{"compound": "Ni9Rh2Cu", "space_group": "P4/mmm", "method": "r²SCAN", "mean Bader atomic volume of nickel [Å3]": 10.6, "mean Bader atomic volume of rhodium [Å3]": 14.4, "mean Bader atomic volume of copper [Å3]": 10.7}
{"compound": "Br3FeK", "space_group": "#62", "method": "r2SCAN+U+rVV10 shifted to the HSE06 gap", "refractive index na at 589 nm": 1.93, "refractive index along the b axis at 589 nm": 1.94, "refractive index along the c axis at 589 nm": 1.95}
{"compound": "CHf2Sn MAX phase", "method": "r²SCAN", "optical dielectric constant (real part, 633 nm)": 3.4, "imaginary relative permittivity (2nk) at 633 nm": 16}
{"compound": "Ge3La3Y2", "space_group": "#193", "method": "r²SCAN", "plasma frequency [eV]": 1.90, "Fermi velocity vF (rms) [×10⁵ m/s]": 2.61, "resistivity–mean free path product (ρλ) [×10⁻¹⁶ Ω m²]": 38.3, "minimum plasma frequency [eV]": 1.77, "highest plasma frequency ωp in any direction [eV]": 2.13, "ρ × λ (best axis) [×10⁻¹⁶ Ω m²]": 31.5}
{"compound": "AgAl2Ga8", "space_group": "#123", "method": "r²SCAN", "density [g/cm^3]": 6.11}
{"compound": "GeRhZr", "space_group": "#189", "method": "r²SCAN", "Ge quadrupolar coupling constant CQ (absolute value) [MHz]": 15.5, "max. NQR freq. (Ge) [MHz]": 2.49}
{"compound": "Ba6PdSe5", "space_group": "#12", "method": "r2SCAN+rVV10 shifted to the HSE06 gap", "n(0)": 2.42, "high-frequency dielectric constant": 5.85, "real part of the complex refractive index at 589 nm": 2.90, "birefringence in the long-wavelength limit": 0.002, "refractive-index anisotropy at 589 nm": 0.034, "direct absorption onset at α = 1 μm⁻¹ [eV]": 2.23}
{"compound": "Mg2RhAg", "space_group": "Fm-3m", "method": "r²SCAN", "Rh 4d orbital occupancy per atom": 9.0, "occupied Rh 4d band center relative to the Fermi level [eV]": -2.00, "Ag 4d orbital occupancy per atom": 9.9, "occupied Ag 4d band center relative to the Fermi level [eV]": -5.58}